Calculated properties

- CdZnHgSe3 in Cc, +2% strain along the [010] axis, no transverse cell relaxation: GGA-PBEsol energy relative to the unstrained cell 2.759 meV/atom, uniaxial stress, positive in tension 1.661 GPa
- 2H-silicon carbide in P6_3mc, (11-20)-plane biaxial strain: -0.75%: PET-OMAD-S (machine-learned potential) energy relative to the unstrained cell 2.018 meV/atom, mean in-plane stress, positive in tension -4.191 GPa